First-principles data

| compound | space group | method | remark | ΔE_mix vs. P4/mmm V₂MnRu₃ and P4/mmm V₂MnIr₃ [meV atom⁻¹] |
|---|---|---|---|---|
| V₂MnIr₂Ru | I4mm, tetragonal | WC | doubtful: it includes the strain energy of another functional's geometry | -3.720 |